Computed values

Formula; Space group; System; Functional; Remark; Result
triclinic Zn3AsPO8; #1; -; hybrid DFT (HSE06); -; "hole mass (harmonic mean over directions) 2.034 m_e; median energy of the optical transitions 12.71 eV"
Ba2Mg2AsPH2; P31m; -; DFT (PBEsol); -; "hole mass (harmonic mean over directions) 0.465 m_e; energy of mixing from BaMgAsH and BaMgPH in the P3m1 structure 0.702 meV/atom"
monoclinic indium gallium selenide (In3GaSe4); #8; freestanding sheet, 2 ML; r²SCAN+rVV10; -; hole mass (harmonic mean over directions) 2.921 m_e
hexagonal MgPbSSe; #187; -; SCAN+rVV10; -; hole mass (harmonic mean over directions) 0.334 m_e
orthorhombic barium strontium chloride (Ba2SrCl6); #71; -; HISS; doubtful; hole mass (harmonic mean over directions) 1.174 m_e
Cs2GeBrCl4I; I4mm; -; DFT-LDA; -; hole mass (harmonic mean over directions) 1.088 m_e
monoclinic In3Ga3SeTe5; #8; -; rVV10; doubtful: the gap is so narrow that the bands may be inverted; hole mass (harmonic mean over directions) 0.146 m_e
tetragonal potassium lithium vanadium oxide (KLi2VO4); #121; -; LAK; doubtful; hole mass (harmonic mean over directions) 2.985 m_e
triclinic CsHg2TlTe3Se; #1; -; DFT (PBEsol); -; "hole mass (harmonic mean over directions) 0.759 m_e; shear modulus (Hill average) 6.31 GPa; Young's modulus (Hill average) 16.28 GPa; highest zone-centre vibration of the computed cell 217.1 cm⁻¹; median energy of the optical transitions 3.041 eV; energy of mixing from CsHg2TlTe4 and CsHg2TlSe4 in the I222 structure 3.796 meV/atom"
tetragonal cesium sodium mercury telluride (CsNaHgTe2); #119; -; MGGAC; -; hole mass (harmonic mean over directions) 0.489 m_e
monoclinic magnesium vanadium bromide (Mg2VBr6); #12; freestanding sheet, 2 ML; rev-vdW-DF2; doubtful: differences from other cells or methods may come from unequal k-meshes, smearings or other settings; hole mass (harmonic mean over directions) 3.483 m_e
tetragonal indium aluminum nitride (InAl4N5); #82; -; MGGAC; doubtful; hole mass (harmonic mean over directions) 0.688 m_e
hexagonal cesium dichlorobromide; #194; -; DFT (PBEsol); doubtful; hole mass (harmonic mean over directions) 2.128 m_e
monoclinic Cs2CaZn2Se2S2; #12; -; DFT (r2SCAN); doubtful; hole mass (harmonic mean over directions) 0.770 m_e
rhombohedral SnSi3S6; #146; -; rev-vdW-DF2; -; hole mass (harmonic mean over directions) 0.715 m_e
monoclinic barium strontium lead sulfide (BaSrPbS4); #11; -; mBJ; -; hole mass (harmonic mean over directions) 0.790 m_e
orthorhombic Pb3CdSSe3; #44; -; r²SCAN+rVV10; -; hole mass (harmonic mean over directions) 0.234 m_e
monoclinic calcium mercury bromide (Ca2HgBr6); #12; freestanding sheet, 3 ML; rVV10; doubtful; hole mass (harmonic mean over directions) 2.860 m_e
Cs3H2F; I4/mmm; -; WC; -; hole mass (harmonic mean over directions) 0.882 m_e
tetragonal hafnium germanate; #113; -; DFT (PBEsol); -; "hole mass (harmonic mean over directions) 1.967 m_e; shear modulus (Hill average) 113.5 GPa; Young's modulus (Hill average) 290.4 GPa; elastic constant C11 282.5 GPa; elastic constant C12 177.7 GPa"
monoclinic WMo3Se4Te4; #8; freestanding sheet, 1 ML; r²SCAN+D3(BJ)-ATM; -; hole mass (harmonic mean over directions) 0.686 m_e
orthorhombic SiGe3C4; #38; -; DFT (PBEsol); -; "hole mass (harmonic mean over directions) 1.158 m_e; shear modulus (Hill average) 127.5 GPa; Young's modulus (Hill average) 309.4 GPa; energy of mixing from SiC and GeC in the P42/mnm structure 8.540 meV/atom; Poisson's ratio (Hill average) 0.214; Vickers hardness (empirical estimate) 19.25 GPa"
monoclinic Pd2GeO6; #12; freestanding sheet, 2 ML; HLE16; -; hole mass (harmonic mean over directions) 3.281 m_e
monoclinic Mg5SeS3Te; #8; -; DFT (PBEsol); -; "hole mass (harmonic mean over directions) 0.817 m_e; energy of mixing from Mg5Se4Te and Mg5S4Te in the I4/m structure 3.995 meV/atom"
B6P5N; P-62m; -; MGGAC; doubtful; hole mass (harmonic mean over directions) 0.340 m_e
Ru4SbAs3S4; P1; -; DFT (r2SCAN); -; "hole mass (harmonic mean over directions) 1.105 m_e; energy of mixing from RuAsS and RuSbS in the P21 structure 30.72 meV/atom"
trigonal cesium rubidium sodium arsenide (Cs3RbNa2As2); #156; -; DFT (r2SCAN); doubtful; hole mass (harmonic mean over directions) 2.535 m_e
trigonal lanthanum aluminum tin oxide (La3Al5SnO14); #150; -; EV93; -; hole mass (harmonic mean over directions) 3.095 m_e
orthorhombic Zn2InPN4; #31; -; DFT (PBEsol); doubtful; hole mass (harmonic mean over directions) 0.962 m_e
SbNS; P21/c; -; HSE06+D3(BJ); -; hole mass (harmonic mean over directions) 0.398 m_e
monoclinic calcium metatantalate; #12; -; DFT (PBEsol); doubtful; hole mass (harmonic mean over directions) 1.351 m_e
monoclinic cesium aluminum telluride (CsAlTe2); #15; -; DFT (PBEsol); -; "hole mass (harmonic mean over directions) 0.767 m_e; shear modulus (Hill average) 5.88 GPa; Young's modulus (Hill average) 15.10 GPa; Poisson's ratio (Hill average) 0.284; longitudinal speed of sound in a polycrystal 2.118 km/s; transverse speed of sound in a polycrystal 1.163 km/s"